r²SCAN+rVV10 run on methylated amorphous SiO2 with 2.8 × 10¹⁴ Si-CH3/cm² and 1.4 × 10¹⁴ OH/cm² (SiOCH model), reaction O-H* + Si2Cl6 → O-SiCl3* + SiHCl3, 1.45 nm² periodic slab model (remark: one patch of a glass that a learned potential made; the slab may have a lower form) finished: Bader charge of the reacting O atom at the transition state = -1.57 e, Bader charge of the reacting H atom at the transition state = 0.54 e
r²SCAN+rVV10 run on a-HfO2 slab with 6.7 surface OH per nm², reaction O-[C4H12NSi]* + HfI4 → O-HfI3* + [C4H12NSi]I at a full inhibitor layer of bis(dimethylamino)dimethylsilane (bound by SiMe2(NMe2)2 + H* → SiC4H12N* + C2H7N; 1.7 per nm²), less one molecule per cell,, 1.19 nm² periodic slab model (remark: one patch of a glass that a learned potential made) finished: Bader charge of the reacting O atom at the transition state = -1.28 e, Bader charge of the reacting Si atom at the transition state = 2.82 e, Bader charge of the reacting Hf atom at the transition state = 2.33 e, Bader charge of the reacting I atom at the transition state = -0.59 e
r²SCAN+rVV10 run on amorphous Al2O3 with 7.2 OH per nm², reaction O-H* + MoO2Cl2 → O-MoO2Cl* + HCl at a full inhibitor layer of butylamine (bound by BuNH2 + OH* → C4H10N* + H2O; 3.6 per nm²), 1.11 nm² cell (remark: an unconfirmed saddle; one patch of a glass that a learned potential made; the slab has a lower form) finished: Bader charge of the reacting O atom at the transition state = -1.33 e, Bader charge of the reacting H atom at the transition state = 0.54 e, Bader charge of the reacting Mo atom at the transition state = 2.55 e, Bader charge of the reacting Cl atom at the transition state = -0.63 e